First-principles data

Formula; Space group; Case; Method; Remark; Result
chalcopyrite copper aluminium diselenide; -; Pt dopant on a Cu site, 1 in every 8 substituted; vdW-DF-cx; -; "M_tot per cell 0.982 Bohr magnetons; maximum spin magnetic moment on a single atom 0.463 Bohr magnetons"
La2CrGa6; Fm-3m; neutral La-site vacancy, supercell of 36 atoms; HSE06; "not the ground state; doubtful"; "M_tot per cell 10.44 Bohr magnetons; maximum spin magnetic moment on a single atom 3.202 Bohr magnetons"
CaInAlF6; P312; Cu substituting for Ca, 1 in 6; PBEsol; -; "M_tot per cell 1 Bohr magnetons; maximum spin magnetic moment on a single atom 0.685 Bohr magnetons"
MnPd14Au; P4/mmm; Cd dopant on a Pd site (site 3 of 5), 1 in every 28 substituted; PBEsol; doubtful; M_tot per cell 10.02 Bohr magnetons
NaMn3O6; C2/m; F dopant on an O site (site 1 of 2), 1 in every 18 substituted; r2SCAN+rVV10; doubtful: the cells may differ in a second way, such as a distortion that only some of them made, so their differences needn't come from the stated change; "M_tot per cell 29 Bohr magnetons; maximum spin magnetic moment on a single atom 3.437 Bohr magnetons"
AgMnBr3; C2/m; Hg substituting for Ag, 25% Hg; r2SCAN; -; "M_tot per cell 19 Bohr magnetons; maximum spin magnetic moment on a single atom 4.502 Bohr magnetons"
KCrS2O8; P-3; Se dopant on a S site, 1 in every 6 substituted; optB88-vdW+U; -; "M_tot per cell 9 Bohr magnetons; maximum spin magnetic moment on a single atom 2.925 Bohr magnetons"
FeCo5; P-62m; Ru substituting for Fe, 1 in 6; BEEF-vdW; doubtful; M_tot per cell 61.44 Bohr magnetons
B1 yttrium mononitride; -; Ru dopant on an Y site, 1 in every 16 substituted; BEEF-vdW; -; "M_tot per cell 1 Bohr magnetons; maximum spin magnetic moment on a single atom 0.568 Bohr magnetons"
SeO2; Pmc21; Sb substituting for Se (site 2 of 2), 1 in 8; LDA; -; "M_tot per cell 1 Bohr magnetons; maximum spin magnetic moment on a single atom 0.357 Bohr magnetons"
Al3P2Sb; Imm2; neutral P-site vacancy, supercell of 54 atoms; PBEsol; doubtful; "M_tot per cell 0.240 Bohr magnetons; maximum spin magnetic moment on a single atom 0.026 Bohr magnetons"
scandium sesquisulfide; Fddd; Ti dopant on a Sc site (site 1 of 2), 1 in every 16 substituted; PBEsol; doubtful; "M_tot per cell 0.177 Bohr magnetons; maximum spin magnetic moment on a single atom 0.080 Bohr magnetons"
baddeleyite-type TaNO; -; Mg dopant on a Ta site, 1 in every 8 substituted; PBEsol; -; "M_tot per cell 0.999 Bohr magnetons; maximum spin magnetic moment on a single atom 0.229 Bohr magnetons"
In2MnZnF6; Fm-3m; Cd dopant on a Zn site, 1 in every 4 substituted; HISS; -; "M_tot per cell 20 Bohr magnetons; maximum spin magnetic moment on a single atom 4.482 Bohr magnetons"
MnSb2S4; P-1; N dopant on a S site (site 2 of 4), 1 in every 16 substituted; r2SCAN; not the ground state; "M_tot per cell 19 Bohr magnetons; maximum spin magnetic moment on a single atom 4.437 Bohr magnetons"
copper zinc tin sulfide; I-4; Rh dopant on a Zn site, 1 in every 4 substituted; HSE06; doubtful; "M_tot per cell 1 Bohr magnetons; maximum spin magnetic moment on a single atom 0.619 Bohr magnetons"
Li2TlBiCl6; R-3; Zn dopant on a Li site, 1 in every 6 substituted; PBEsol; -; "M_tot per cell 1 Bohr magnetons; maximum spin magnetic moment on a single atom 0.373 Bohr magnetons"
MgZnS2; P-4m2; As dopant on a S site, 1 in every 16 substituted; r2SCAN; -; "M_tot per cell 1 Bohr magnetons; maximum spin magnetic moment on a single atom 0.379 Bohr magnetons"
1T-tin(IV) sulfide; -; Be dopant on a Sn site, 1 in every 9 substituted; LDA; -; "M_tot per cell 0.004 Bohr magnetons; maximum spin magnetic moment on a single atom 0.000 Bohr magnetons"
calcium metagermanate wollastonite; -; Au dopant on a Ge site (site 2 of 3), 1 in every 6 substituted; r2SCAN; -; "M_tot per cell 1 Bohr magnetons; maximum spin magnetic moment on a single atom 0.493 Bohr magnetons"
Ga6P2AsSb3; P3m1; neutral Ga-site vacancy (next to 3 As and 1 Sb), supercell of 36 atoms; LDA; doubtful; "M_tot per cell 0.406 Bohr magnetons; maximum spin magnetic moment on a single atom 0.069 Bohr magnetons"
potassium astatide; Fm-3m; neutral H interstitial, supercell of 32 atoms; mBEEF; -; M_tot per cell 1 Bohr magnetons
Sr5Sn3; Fmmm; Sb dopant on a Sn site (8-fold site), 1 in every 12 substituted; SCAN+rVV10; doubtful; "M_tot per cell 0.257 Bohr magnetons; maximum spin magnetic moment on a single atom 0.029 Bohr magnetons"
ZnBF5; C2/c; Au dopant on a Zn site, 1 in every 4 substituted; r2SCAN; -; "M_tot per cell 1 Bohr magnetons; maximum spin magnetic moment on a single atom 0.579 Bohr magnetons"
Mn2Cl2BrI; Cm; neutral I-site vacancy, supercell of 24 atoms; r2SCAN+rVV10; -; "M_tot per cell 1 Bohr magnetons; maximum spin magnetic moment on a single atom 4.580 Bohr magnetons"
C3N; Cmmm; neutral antisite C on the N sublattice, supercell of 32 atoms; HLE16; doubtful: the moment doesn't fit the electron count, so bands are partly filled on this k-mesh; "M_tot per cell 0.552 Bohr magnetons; maximum spin magnetic moment on a single atom 0.342 Bohr magnetons"
Na2NiCrF7; Imma; neutral Ni-on-Cr antisite, 44-atom cell; r2SCAN+rVV10; "not the ground state; doubtful: the moment doesn't fit the electron count, so bands are partly filled on this k-mesh"; "M_tot per cell 19.69 Bohr magnetons; maximum spin magnetic moment on a single atom 2.547 Bohr magnetons"
Ge3SiC4; P-6m2; neutral Si-site vacancy, supercell of 32 atoms; optB88-vdW; -; "M_tot per cell 0.002 Bohr magnetons; maximum spin magnetic moment on a single atom 0.000 Bohr magnetons"
Hg2Zn2Se3Te; P-4m2; neutral F interstitial, supercell of 32 atoms; HSE06; doubtful; M_tot per cell 1 Bohr magnetons
Sr2CuO2At; R-3m; Co substituting for Cu, 1 in 4; LDA; -; "M_tot per cell 2 Bohr magnetons; maximum spin magnetic moment on a single atom 1.766 Bohr magnetons"
ZrSn3S7Se; P1; neutral S vacancy (site 6 of 7), 24-atom cell; SCAN+rVV10; doubtful; "M_tot per cell 0.125 Bohr magnetons; maximum spin magnetic moment on a single atom 0.022 Bohr magnetons"
potassium bismuth sulfide; P-3m1; neutral Bi-site vacancy, supercell of 36 atoms; PBEsol; doubtful: the moment doesn't fit the electron count, so bands are partly filled on this k-mesh; "M_tot per cell 1.905 Bohr magnetons; maximum spin magnetic moment on a single atom 0.068 Bohr magnetons"